First-principles data

Calculations on N2H4 on Ir(100) with rev-vdW-DF2 yield a ΔZPE of adsorption of 0.09 eV, a net charge of the adsorbed species by Bader analysis of 0.30 e, a Δφ on adsorption at 1.19 nm² per adsorbate of -1.38 eV and a highest-frequency harmonic mode of the adsorbate of 3344 cm⁻¹.
With rev-vdW-DF2, we obtain for adsorbed CH3NCHC(CH2)OH on Ni–Si-terminated NiSi(010) (lattice constants ordered b < a < c) a ΔZPE of adsorption of 0.02 eV, a net charge of the adsorbed species by Bader analysis of -1.37 e, a Δφ on adsorption at 1.16 nm² per adsorbate of -0.93 eV and a highest-frequency harmonic mode of the adsorbate of 3059 cm⁻¹.
Calculations on CH3CHCH2 adsorbate on NiAl(100), Al-terminated with rev-vdW-DF2 yield a ΔZPE of adsorption of 0.01 eV, a net charge of the adsorbed species by Bader analysis of -1.36 e, a Δφ on adsorption at 1.0 nm² per adsorbate of 0.05 eV and a highest-frequency harmonic mode of the adsorbate of 2965 cm⁻¹.
Calculations on Al(CH3CH(CH2)CH3)2(EtCp) adsorbed on Al-terminated Ni2Al3(10-11) with rev-vdW-DF2 (remark: an adsorbate's ring lies on the surface, and has nearly left its metal) yield a ΔZPE of adsorption of -0.09 eV, a net charge of the adsorbed species by Bader analysis of -1.91 e, a Δφ on adsorption at 1.93 nm² per adsorbate of -0.26 eV and a highest-frequency harmonic mode of the adsorbate of 3064 cm⁻¹.
Calculations on Ru(C2H5)Cp(CO)2 adsorbed on Ru(10-11) with rev-vdW-DF2 (remark: some starts fell apart, so it may be short-lived) yield a ΔZPE of adsorption of -0.13 eV, a net charge of the adsorbed species by Bader analysis of -1.30 e and a Δφ on adsorption at 1.59 nm² per adsorbate of -0.49 eV.